First-principles data

formula  symmetry  system  theory  remark  result
4H-SiC(000-1), with one H on each top C atom  -  recoil ejection of CH from the surface, CH launched as a whole along the outward normal, its C having 3 bonds to surface Si and lying 1.10 Å below the outermost atom, 0.98 nm² surface cell, T = 0 K  r2SCAN meta-GGA  -  mean length of its C-Si bonds to the surface (before the kick) 1.87 Å; C-H bond length within the group (before the kick) 1.10 Å; total Bader charge of the group (before the kick) -2.06 e
cubic AlAs  F-43m  Mn substituting for Al at the (110) antiphase boundary, after a lateral shift from the ideal structure, charge state -1  r2SCAN meta-GGA  not checked against measurements; the reference site may not be converged  segregation energy (on the site nearest the fault plane, negative if bound) 0.420 eV; segregation energy (on the lowest site near the fault, negative if bound) -0.092 eV
amorphous In-Ga-Zn oxide (In:Ga:Zn = 4:2:3)  -  In atom (bonded to 6 O; 2.69 Å from the defect) at an O vacancy holding two H (charge +2; as one H on metal and a hydroxyl; the missing O was bonded to 3 In; nearest metals In at 2.1 Å, In at 2.5 Å, Zn at 2.8 Å, In at 2.9 Å and Zn at 3.4 Å)  HSE06 on r²SCAN geometries  such values missed their lab check, which had only other elements; a learned potential made the glass  quadrupole coupling C_Q of ¹¹⁵In 228 MHz
extra Na atom in amorphous SiO2 with one OH group per six Si  -  charge state +1, E_F at midgap, averaged over the lowest-energy site of each cell  r²SCAN+rVV10 on r²SCAN geometries  not checked against measurements; the glass is a bond-switching model  solution energy (against bulk Na) -2.34 eV; solution energy (against a free Na atom) -3.47 eV